α-cristobalite SiO<sub>2</sub>(101) slab with 4.9 single Si–OH groups per square nanometer of surface, reaction Sn-O-H* + SiCl4 → Sn-O-SiCl3* + HCl (next cycle's ligand exchange; following O-H* + SnCl4 → O-SnCl3* + HCl and then O-SnCl3* + H2O → O-SnCl2(OH)* + HCl and then O-SnCl2(OH)* + H2O → O-SnCl(OH)2* + HCl and then O-SnCl(OH)2* + H2O → O-Sn(OH)3* + HCl; the grafted Sn is bonded to one O and one OH of the surface), slab area 1.63 nm² per cell by transition-state theory on HSE06-D3(BJ)//r2SCAN+rVV10 (remark: r2SCAN+rVV10 missed its lab check on barriers; a higher saddle may lie on the way; the starting surface has a lower form) → log10 of the rate of crossing the barrier in s⁻¹ (from the gas at 1 Torr, per free site, 100 °C) 1.4, log10 of the rate of crossing the barrier in s⁻¹ (from the gas at 1 Torr, per free site, 200 °C) 1.2, log10 of the rate of crossing the barrier in s⁻¹ (from the gas at 1 Torr, per free site, 300 °C) 1.1, log10 of the rate of crossing the barrier in s⁻¹ (from the gas at 1 Torr, per free site, 400 °C) 1.0, log10 of the rate constant of crossing the barrier in s⁻¹ (from the adsorbed state, 100 °C) 5.0, log10 of the rate constant of crossing the barrier in s⁻¹ (from the adsorbed state, 200 °C) 6.3